First-principles data

LAK + Boltzmann transport gives CsCl-type RuSi(110) roughened by a half-monolayer strip of its own atoms between two straight steps (steps about 12.4 Å apart, 72 Å² surface cell) (remark: the same calculation in r2SCAN missed its lab check on pure metals) a degree of diffuse electron scattering, 1 - p (0 when purely specular) of 0.467, a current-direction-averaged slope of film resistivity versus inverse thickness per surface, thick-film limit of 15.08 μΩ cm nm, a Δρ·d per surface (thick-film limit, current along [001], parallel to the steps) of 8.75 μΩ cm nm and a Δρ_⊥·t per surface in the large-thickness limit (current across the steps, along [1-10]) of 21.33 μΩ cm nm.